Crystal	Space group	Theory	Result
orthorhombic Y₂ZrO₅	Cmc2₁	the study of doping limits (r2SCAN, against HSE06's band edges)	n-type Fermi-level pinning position below the conduction band edge 1.13 eV; p-type Fermi-level pinning energy above the valence-band maximum 2.23 eV
grossite CaAl₄O₇	-	the study of doping limits (r2SCAN, against HSE06's band edges)	n-type Fermi-level pinning position below the conduction band edge -0.37 eV; p-type Fermi-level pinning energy above the valence-band maximum 1.04 eV
cubic Sc₄C₃	I4̄3d	the study of doping limits (r2SCAN, against HSE06's band edges)	n-type Fermi-level pinning position below the conduction band edge -0.26 eV; p-type Fermi-level pinning energy above the valence-band maximum -0.43 eV; larger of the n-type and p-type doping limits -0.26 eV
tetragonal CuHg₂BSe₄	I4̄	the study of doping limits (r2SCAN, against HSE06's band edges)	n-type Fermi-level pinning position below the conduction band edge 0.25 eV; p-type Fermi-level pinning energy above the valence-band maximum -0.02 eV
cubic perovskite SrSiO₃	-	the study of doping limits (r2SCAN, against HSE06's band edges)	n-type Fermi-level pinning position below the conduction band edge 0.60 eV; p-type Fermi-level pinning energy above the valence-band maximum 0.87 eV; lower of the two doping limits, each measured into the gap from its band edge 0.60 eV
Ag2InGaTe2Se2	C2	the study of doping limits (r2SCAN+rVV10, against HSE06's band edges)	n-type Fermi-level pinning position below the conduction band edge 0.26 eV; p-type Fermi-level pinning energy above the valence-band maximum 0.10 eV
RbCuPtSe5	P21/m	the study of doping limits (r2SCAN+rVV10, against HSE06's band edges)	n-type Fermi-level pinning position below the conduction band edge 0.94 eV; p-type Fermi-level pinning energy above the valence-band maximum 0.88 eV
rhombohedral BaTiO₃	R3m	the study of doping limits (r2SCAN, against HSE06's band edges)	n-type Fermi-level pinning position below the conduction band edge -0.58 eV; p-type Fermi-level pinning energy above the valence-band maximum 1.05 eV; lower of the two doping limits, each measured into the gap from its band edge -0.58 eV
SrLa2Se4	I-42d	the study of doping limits (r2SCAN+rVV10, against HSE06's band edges)	n-type Fermi-level pinning position below the conduction band edge 0.03 eV; p-type Fermi-level pinning energy above the valence-band maximum 1.09 eV
In3AlP4	P-43m	the study of doping limits (r2SCAN+rVV10, against HSE06's band edges)	n-type Fermi-level pinning position below the conduction band edge -0.35 eV; p-type Fermi-level pinning energy above the valence-band maximum -0.17 eV
monoclinic InTaO₄	-	the study of doping limits (r2SCAN, against HSE06's band edges)	n-type Fermi-level pinning position below the conduction band edge 0.58 eV; p-type Fermi-level pinning energy above the valence-band maximum 2.03 eV
Cu2HgSiTe2S2	C2	the study of doping limits (r2SCAN, against HSE06's band edges)	n-type Fermi-level pinning position below the conduction band edge 0.65 eV; p-type Fermi-level pinning energy above the valence-band maximum -0.27 eV; larger of the n-type and p-type doping limits 0.65 eV
chalcopyrite AgGaTe₂	-	the study of doping limits (r2SCAN+rVV10, against HSE06's band edges)	n-type Fermi-level pinning position below the conduction band edge 0.53 eV; p-type Fermi-level pinning energy above the valence-band maximum -0.29 eV; lower of the two doping limits, each measured into the gap from its band edge -0.29 eV
Al2GeS	I-42d	the study of doping limits (r2SCAN, against HSE06's band edges)	n-type Fermi-level pinning position below the conduction band edge 0.075 eV; p-type Fermi-level pinning energy above the valence-band maximum 0.33 eV
orthorhombic Pb₂ZrSe₄	Pbam	the study of doping limits (r2SCAN+rVV10, against HSE06's band edges)	n-type Fermi-level pinning position below the conduction band edge 0.056 eV
Ba3As4	Fdd2	the study of doping limits (r2SCAN+rVV10, against HSE06's band edges)	n-type Fermi-level pinning position below the conduction band edge -0.44 eV; p-type Fermi-level pinning energy above the valence-band maximum -0.28 eV